Calculated properties

- Pca2_1 Hf$_{0.5}$Zr$_{0.5}$O$_{2}$ (011) slab in vacuum (8 cation layers), P ∥ c, alternating Hf/Zr planes, 3 HF(ads)/37 Å² on each face: one-shot HSE06 on r2SCAN+rVV10 orbitals and geometries (remark: not checked against measurements) ΔE$_{bulk}$ of the parent phase relative to the m-phase (P21/c) 66.1 meV per cation